We ran DFT-PBEsol on neutral antisite tellurium on the cadmium sublattice (TeCd) in Mg2Cd2HgTe5 (C2) (simulation box of 30 atoms) and found that its theoretical largest eigenvalue gap in the neighborhood of the Fermi level is 0.822 eV and its theoretical E_LUMO − E_HOMO is 0.822 eV.
We ran DFT-HSE06 on calcium substituting for cadmium (CaCd) in rock-salt cadmium sulphide (Fm-3m) (1 of 16 replaced) and found that its theoretical largest eigenvalue gap in the neighborhood of the Fermi level is 1.203 eV and its theoretical E_LUMO − E_HOMO is 1.203 eV. Measurements on undoped CdS (greenockite, P63mc) find a band gap of 2.4 eV.
When In4Al4P7As (Pm) is calculated with DFT-HSE06, the theoretical largest eigenvalue gap in the neighborhood of the Fermi level is 1.905 eV and the theoretical E_LUMO − E_HOMO is 1.905 eV.
When bismuth substituting for sulfur (BiS) (next to 5 Gd) in gadolinium disulfide (P21/c) (1 of 16 replaced) is calculated with DFT-HSE06, the theoretical largest eigenvalue gap in the neighborhood of the Fermi level is 0.597 eV, the theoretical E_LUMO − E_HOMO is 0.597 eV, the cell spin magnetic moment is 55 Bohr magnetons and the maximum local spin moment is 6.871 Bohr magnetons.
We ran HSE12 on molybdenum substituting for tungsten (MoW) in BWO (Aea2) (1 of 4 replaced) and found that its theoretical largest eigenvalue gap in the neighborhood of the Fermi level is 3.838 eV and its theoretical E_LUMO − E_HOMO is 3.838 eV.
When fluorine substituting for oxygen (FO) in quicklime (P63/mmc) (1 of 16 replaced) is calculated with DFT-PBEsol, the theoretical largest eigenvalue gap in the neighborhood of the Fermi level is 2.975 eV and the theoretical E_LUMO − E_HOMO is 0.000 eV. When undoped CaO (Fm-3m) is measured, the band gap is 6.9 eV (direct, optical).
We ran DD-r²SCANH on Sc3In2Al3N8 (P3m1) and found that its theoretical largest eigenvalue gap in the neighborhood of the Fermi level is 2.875 eV and its theoretical E_LUMO − E_HOMO is 2.875 eV.
When Ag2HgSnS2Te2 (Fmm2) is calculated with DFT-HSE06, the theoretical largest eigenvalue gap in the neighborhood of the Fermi level is 0.304 eV and the theoretical E_LUMO − E_HOMO is 0.304 eV.
We ran DFT-HSE06 on neutral antisite zinc on the magnesium sublattice (ZnMg) in ordered Mg0.4Zn0.6Te (I-4m2) (simulation box of 30 atoms) and found that its theoretical largest eigenvalue gap in the neighborhood of the Fermi level is 2.341 eV and its theoretical E_LUMO − E_HOMO is 2.341 eV.
We ran DD-RSH-CAM on CdZn7S7Se (Pm) and found that its theoretical largest eigenvalue gap in the neighborhood of the Fermi level is 2.957 eV and its theoretical E_LUMO − E_HOMO is 2.957 eV.
When niobium substituting for tantalum (NbTa) in TaAt4 (C2/m) (doped with 25% niobium) is calculated with HSE06+D3, the theoretical largest eigenvalue gap in the neighborhood of the Fermi level is 0.684 eV and the theoretical E_LUMO − E_HOMO is 0.684 eV.
We ran DD-PBE0 on a neutral lutetium vacancy (VLu) (site 4 of 4) in Sr3Lu4O9 (R3) (simulation box of 32 atoms) and found that its theoretical largest eigenvalue gap in the neighborhood of the Fermi level is 4.247 eV, its theoretical E_LUMO − E_HOMO is 0.551 eV, its cell spin magnetic moment is 3 Bohr magnetons and its maximum local spin moment is 0.579 Bohr magnetons.